1. TiV<sub>2</sub>O<sub>7</sub> in Pbca, orthorhombic: r2SCAN+U density 2.72 g cm⁻³, energy above the lowest-energy combination of other phases -16 meV/atom
2. CuGe<sub>2</sub>AsTe in P2<sub>1</sub>/c, monoclinic: r2SCAN+rVV10 density 5.71 g cm⁻³, energy above the lowest-energy combination of other phases 52 meV/atom, cohesive energy per atom 3.58 eV/atom, DOS(E<sub>F</sub>) 0.13 per eV per atom
3. PtGeIr<sub>2</sub>S<sub>4</sub> in Cc, monoclinic: r2SCAN density 9.78 g cm⁻³, energy above the lowest-energy combination of other phases 86 meV/atom, cohesive energy per atom 4.94 eV/atom
4. MgZnSbI in P-3m1, trigonal: r2SCAN density 4.92 g cm⁻³, energy above the lowest-energy combination of other phases 26 meV/atom, cohesive energy per atom 2.31 eV/atom